Simulation summary

1. cubic GaMg2Pt (Fm-3m, #225): DFT (r2SCAN) magnetization M 0.00 μ_B/atom
2. Ca4Rh3H12 (Im-3m): DFT (r2SCAN) magnetization M 0.00 μ_B/atom
3. trigonal B4N4O6Ti3 (P312, #149): DFT (r2SCAN) magnetization M 0.00 μ_B/atom
4. rhombohedral Al3Bi2C5Zr4 (R3m, #160): DFT (r2SCAN) magnetization M 0.00 μ_B/atom
5. monoclinic Mg10Mn3O16 (C2/m, #12): r²SCAN+U magnetization M 0.00 μ_B/atom
6. monoclinic BiO9V3 (P2_1, #4): DFT (r2SCAN) magnetization M 0.00 μ_B/atom
7. Sc3W8N16 (R-3m): DFT (r2SCAN) magnetization M 0.00 μ_B/atom
8. cubic AuGa16Os6Sc6 (Fm-3m, #225): DFT (r2SCAN) magnetization M 0.00 μ_B/atom
9. monoclinic Cd5O10P2 (P2_1/c, #14): r²SCAN+rVV10 magnetization M 0.00 μ_B/atom
10. orthorhombic C5TiW4 (Amm2, #38): DFT (r2SCAN) (remark: the magnetic order is undecided) magnetization M 0.08 μ_B/atom
11. RhZnAl2 (P63/mmc): DFT (r2SCAN) magnetization M 0.00 μ_B/atom
12. NbGaGe (Cmcm): DFT (r2SCAN) magnetization M 0.00 μ_B/atom
13. monoclinic Ni4O5Zn (C2/m, #12): r²SCAN+U magnetization M 0.00 μ_B/atom
14. monoclinic Cl5FN3Nb4Ti2 (Pc, #7): r²SCAN+D4 magnetization M 0.00 μ_B/atom
15. orthorhombic MgN11Ni4Th6 (Immm, #71): r²SCAN+rVV10 (remark: the magnetic order is undecided) magnetization M 0.01 μ_B/atom
16. tetragonal Ni4RhTaTe2 (I4/mmm, #139): DFT (r2SCAN) magnetization M 0.00 μ_B/atom
17. tetragonal Cu2Ni3Pb (P4/nmm, #129): DFT (r2SCAN) (remark: the magnetic order is undecided) magnetization M 0.31 μ_B/atom
18. NbMn2Co4Sn4 (P4/mmm): DFT (r2SCAN) magnetization M 0.00 μ_B/atom
19. orthorhombic IrSiY2 (Amm2, #38): DFT (r2SCAN) magnetization M 0.00 μ_B/atom
20. Mg4Zn3O7 (P63): DFT (r2SCAN) magnetization M 0.00 μ_B/atom
21. C49 HfSi2 (Cmcm): OFR2 magnetization M 0.00 μ_B/atom
22. monoclinic CuMg2ScSe4 (Cm, #8): DFT (r2SCAN) magnetization M 0.00 μ_B/atom
23. monoclinic AlS2Tl (C2/c, #15): DFT (r2SCAN) magnetization M 0.00 μ_B/atom
24. tetragonal K2PtSiTe4 (I4/mcm, #140): r²SCAN+rVV10 magnetization M 0.00 μ_B/atom